Simulation summary

formula, system, method, remark, result
dicobalt hexacarbonyl tert-butylacetylene adsorbed on amorphous Si3N4 with 4.3 NH2 and 4.3 NH per nm², molecularly adsorbed at 0.43 per nm², ωB97M-V//r2SCAN+rVV10, "not checked against measurements; one small patch, and a learned potential made the glass; the surface is metastable, as it has a lower form", adsorption energy (negative if bound) -0.94 eV
"H2O adsorbed on the hydroxylated (0001) surface of α-Al2O3, with 15.3 bridging OH groups per nm²", molecularly adsorbed at 0.73 per nm², ωB97M-V//r2SCAN+rVV10, not checked against measurements, adsorption energy (negative if bound) -0.62 eV
dicobalt hexacarbonyl tert-butylacetylene adsorbed on bare W(110), molecularly adsorbed at 0.67 per nm², vdW-DF2, "the same calculation in r2SCAN+rVV10 missed its lab check; partly dissociated, with a bond stretched by over 18%", adsorption energy (negative if bound) -3.70 eV
"Ru(EtCp)2 adsorbed on diamond(100)-(2×1), with one H on each dimer atom", molecularly adsorbed at 0.99 per nm², HSE06-D3//r2SCAN+rVV10, not checked against measurements, adsorption energy (negative if bound) -0.81 eV
BCl3 adsorbed on the clean m-HfO2(-111) surface, molecularly adsorbed at 0.76 per nm², r2SCAN+rVV10, not checked against measurements, adsorption energy (negative if bound) -2.95 eV
SiF2I2/Mo3Si(110) (Si-terminated), -, rev-vdW-DF2, "this method missed its lab check; some starts fell apart, so it may be short-lived", "adsorption energy (negative if bound) -1.70 eV; formation energy (against HF(g), SiH4(g), HI(g) and H2(g)) -5.46 eV"
O3 adsorbed on the Rh(111) surface with 1.9 preadsorbed EtCp ligands per nm², 1.57 nm² surface supercell, optB88-vdW//rev-vdW-DF2, "the same calculation in rev-vdW-DF2 missed its lab check on clean surfaces; includes a transfer of charge that depends on the cell, and is probably overstated; an adsorbed state may be short-lived; only a state on top of the layer, and a chemisorbed one may have been missed; it may split as it lands", adsorption energy (negative if bound) -0.99 eV
"adsorbed NH on alpha-quartz SiO2(0001), 9.7 geminal SiOH/nm²", molecularly adsorbed at 0.70 per nm², RPBE-D3//r2SCAN+rVV10, "the same calculation in r2SCAN+rVV10 missed its lab check; at best metastable, as a reacted form is lower in r2SCAN+rVV10", adsorption energy (negative if bound) -0.37 eV
atomic F adsorbed on Al-terminated θ-CuAl2(001) precovered with 10.9 F per nm², 1.46 nm² surface supercell, r2SCAN+rVV10//rev-vdW-DF2, the same calculation in rev-vdW-DF2 missed its lab check on clean surfaces; the surface itself rearranges; the layer has a lower arrangement that the search missed; the search may have missed a lower arrangement of the layer; may include a further rebuilding of the surface, adsorption energy (negative if bound) -7.03 eV; change in adsorption energy from the clean surface (positive if weaker) -1.58 eV
CH2CCH2/NiSi2(111) (Si-terminated), -, RPBE//rev-vdW-DF2, the same calculation in rev-vdW-DF2 missed its lab check, adsorption energy (negative if bound) -1.17 eV; formation energy (against CH4(g) and H2(g)) 3.67 eV
"hexafluoroacetylacetone (enol) adsorbed on hydroxylated bixbyite Y2O3(111), with 3.1 bridging OH per nm²", molecularly adsorbed at 0.52 per nm², rev-vdW-DF2//r2SCAN+rVV10, "not checked against measurements; at best metastable, as a reacted form is lower in r2SCAN+rVV10", adsorption energy (negative if bound) -2.11 eV
HfCl4 adsorbed on the bare (110) facet of Ta, molecularly adsorbed at 0.81 per nm², rev-vdW-DF2, "the same calculation in r2SCAN+rVV10 missed its lab check; partly dissociated, with a bond stretched by over 18%", adsorption energy (negative if bound) -2.89 eV
AlH(CH3)2 adsorbate on the Al3Sc(111) slab with mixed Al–Sc termination and a pre-existing Al adlayer of 16.4 atoms/nm², 1.16 nm² surface supercell, RPBE//rev-vdW-DF2, the same calculation in rev-vdW-DF2 missed its lab check on clean surfaces; the surface itself rearranges; the layer rearranges into a lower form than its reference; an adsorbed state may be short-lived, adsorption energy (negative if bound) -1.10 eV; change in adsorption energy from the clean surface (positive if weaker) -0.21 eV
Co(CO)3(NO) adsorbed on the bare (0001) facet of Co, molecularly adsorbed at 1.19 per nm², vdW-DF2, the same calculation in r2SCAN+rVV10 missed its lab check, adsorption energy (negative if bound) -1.16 eV
"acetone adsorbed on hydroxylated monoclinic ZrO2(-111), with 4.5 bridging OH per nm²", molecularly adsorbed at 0.75 per nm², r2SCAN+rVV10, not checked against measurements; a bond of the surface opens, adsorption energy (negative if bound) -1.35 eV
NH2 on clean anatase TiO2(101), molecularly adsorbed at 0.86 per nm², rev-vdW-DF2//r2SCAN+rVV10, not checked against measurements, adsorption energy (negative if bound) -1.02 eV
"WF6/Cu2O(111), clean surface", molecularly adsorbed at 0.81 per nm², RPBE-D3//r2SCAN+rVV10, not checked against measurements, adsorption energy (negative if bound) -0.74 eV
BF3 adsorbed on Si(110)-(1×1)-H with monolayer H termination of the top Si atoms, molecularly adsorbed at 0.80 per nm², ωB97M-V//r2SCAN+rVV10, not checked against measurements, adsorption energy (negative if bound) -0.19 eV
CF adsorbed on single-layer MoS2 without a substrate, molecularly adsorbed at 0.72 per nm², ωB97M-V//r2SCAN+rVV10, not checked against measurements, adsorption energy (negative if bound) 0.00 eV
Al(CH3)2Cl adsorbed on Mo(111), -, optB88-vdW//rev-vdW-DF2, the same calculation in rev-vdW-DF2 missed its lab check, "adsorption energy (negative if bound) -3.14 eV; formation energy (against Al(s), CH4(g), HCl(g) and H2(g)) -3.21 eV"
AlH2(dmap) adsorbed on Cu(111), dmap: 1-dimethylamino-2-propoxide, rev-vdW-DF2, "this method missed its lab check; some starts fell apart, so it may be short-lived", "adsorption energy (negative if bound) -1.64 eV; formation energy (against Al(s), CH4(g), H2O(g), NH3(g) and H2(g)) 2.09 eV"
"adsorbed H2O on hydroxylated bixbyite-type In2O3(111), 3.4 bridging OH/nm²", molecularly adsorbed at 0.56 per nm², HSE06-D3//r2SCAN+rVV10, not checked against measurements, adsorption energy (negative if bound) -1.07 eV
PH3 adsorbed on bare C54-TiSi2(001), "coverage 0.64 per nm², intact", RPBE, "not checked against measurements; the thin slab distorts; the surface is metastable, as it has a lower form; at best metastable, as a reacted form is lower in r2SCAN+rVV10", adsorption energy (negative if bound) -0.61 eV
(3-dimethylaminopropyl)dimethylindium adsorbed on bare β-Ga2O3(010), molecularly adsorbed at 0.73 per nm², rev-vdW-DF2//r2SCAN+rVV10, "not checked against measurements; partly dissociated, with a bond stretched by over 18%; the surface is metastable, as it has a lower form; at best metastable, as a reacted form is lower in r2SCAN+rVV10", adsorption energy (negative if bound) -2.77 eV
"N2O/RuAl(110), clean surface", molecularly adsorbed at 1.00 per nm², r2SCAN+rVV10, "this method missed its lab check; at best metastable, as a reacted form is lower in r2SCAN+rVV10", adsorption energy (negative if bound) -1.18 eV
Ru(acac)2(CO)2 adsorbed on Ru(0001) precovered with 3.8 NH per nm², "1.59 nm² cell, acac: acetylacetonate", rev-vdW-DF2, this method missed its lab check on clean surfaces, adsorption energy (negative if bound) -2.32 eV; change in adsorption energy from the clean surface (positive if weaker) 0.56 eV
CH3NCH2 adsorbed on Si-terminated tetragonal MoSi2(112) precovered with 1.6 N(CH3)2 per nm², 1.24 nm² surface supercell, rev-vdW-DF2, this method missed its lab check on clean surfaces, adsorption energy (negative if bound) -1.56 eV; change in adsorption energy from the clean surface (positive if weaker) 0.08 eV
HN(CH3)2 adsorbed on NiAl(110) exposing both Al and Ni atoms, -, RPBE//rev-vdW-DF2, the same calculation in rev-vdW-DF2 missed its lab check, "adsorption energy (negative if bound) -0.39 eV; formation energy (against CH4(g), NH3(g) and H2(g)) 1.80 eV"
adsorbed NH3 on a hydroxylated rutile SnO2(110) slab with 4.7 terminal OH and 4.7 bridging OH per square nanometre, molecularly adsorbed at 0.78 per nm², RPA@PBEsol//r2SCAN+rVV10, "not checked against measurements; depends on the slab's thickness; at best metastable, as a reacted form is lower in r2SCAN+rVV10", adsorption energy (negative if bound) -0.44 eV
AlMe3 adsorbed on a free monolayer of WS2, "coverage 0.72 per nm², intact", r2SCAN+rVV10, "not checked against measurements; counts from the monomer, though the vapour can be largely dimers", adsorption energy (negative if bound) -0.53 eV
SiCl4 adsorbed at a hydroxylated wurtzite ZnO(0001) surface bearing 5.6 OH in bridging sites per nm², molecularly adsorbed at 0.92 per nm², HSE06-D3//r2SCAN+rVV10, "not checked against measurements; the slab has an unscreened polarization field; at best metastable, as a reacted form is lower in r2SCAN+rVV10; a bond of the surface opens", adsorption energy (negative if bound) -2.04 eV
O3 adsorbed on bare In0.5Ga0.5As(110), "coverage 0.69 per nm², intact", RPBE-D3//r2SCAN+rVV10, "the same calculation in r2SCAN+rVV10 missed its lab check; the alloy is an ordered stand-in; at best metastable, as a reacted form is lower in r2SCAN+rVV10", adsorption energy (negative if bound) -1.85 eV